{"compound": "ordered CuS0.5Se0.5", "space_group": "P3m1, No. 156", "system": "biaxially strained by -1% in the (0001) plane", "method": "PBEsol", "lattice constant a [Å]": 3.796, "lattice constant c [Å]": 16.92, "density [g/cm³]": 5.619, "mean distance to the nearest neighbour [Å]": 2.263, "shortest distance from Se to its first shell of neighbours [Å]": 2.259, "longest distance from Se to its first shell of neighbours [Å]": 2.390}
{"compound": "ordered In0.8Ga0.2Sb", "space_group": "Imm2, No. 44", "system": "uniaxial strain ε = -1.2% along [001]", "method": "r2SCAN", "lattice constant a [Å]": 4.598, "lattice constant b [Å]": 22.98, "lattice constant c [Å]": 6.391, "density [g/cm³]": 5.595, "mean distance to the nearest neighbour [Å]": 2.764, "shortest distance from Ga to its first shell of neighbours [Å]": 2.663}
{"compound": "ZrNbN2", "space_group": "P-6m2, No. 187", "system": "biaxially strained by -3% in the (0001) plane", "method": "PBE", "lattice constant a [Å]": 2.978, "lattice constant c [Å]": 5.656, "density [g/cm³]": 8.109, "mean distance to the nearest neighbour [Å]": 2.207, "shortest distance from Nb to its first shell of neighbours [Å]": 2.186, "longest distance from Nb to its first shell of neighbours [Å]": 2.186}
{"compound": "ordered Hf0.25Ti0.75Si", "space_group": "Pmn2_1, No. 31", "method": "LDA", "lattice constant a [Å]": 3.626, "lattice constant b [Å]": 12.99, "lattice constant c [Å]": 4.994, "density [g/cm³]": 6.132, "mean distance to the nearest neighbour [Å]": 2.472, "shortest distance from Si to its first shell of neighbours [Å]": 2.387}
{"compound": "Ga2Al2N3As", "space_group": "Cm, No. 8", "method": "LDA", "lattice constant a [Å]": 12.30, "lattice constant b [Å]": 3.318, "lattice constant c [Å]": 5.733, "density [g/cm³]": 4.929, "mean distance to the nearest neighbour [Å]": 1.994, "β of the conventional cell [°]": 116.6}
{"compound": "cubic perovskite caesium magnesium fluoride", "method": "PBEsol", "lattice constant a [Å]": 4.174, "density [g/cm³]": 4.892, "mean distance to the nearest neighbour [Å]": 2.260, "shortest distance from Cs to its first shell of neighbours [Å]": 2.951, "longest distance from Cs to its first shell of neighbours [Å]": 2.951}
{"compound": "MgCoO2", "space_group": "P4/mmm", "method": "PBEsol", "lattice constant a [Å]": 3.674, "lattice constant c [Å]": 2.827, "density [g/cm³]": 5.015, "mean distance to the nearest neighbour [Å]": 1.957}
{"compound": "Mg2ZnO3", "space_group": "P-3m1, No. 164", "system": "uniaxial strain ε = -1% along [0001]", "method": "PBE", "lattice constant a [Å]": 3.034, "lattice constant c [Å]": 7.321, "density [g/cm³]": 4.608, "mean distance to the nearest neighbour [Å]": 2.124, "shortest distance from Zn to its first shell of neighbours [Å]": 2.162, "longest distance from Zn to its first shell of neighbours [Å]": 2.162}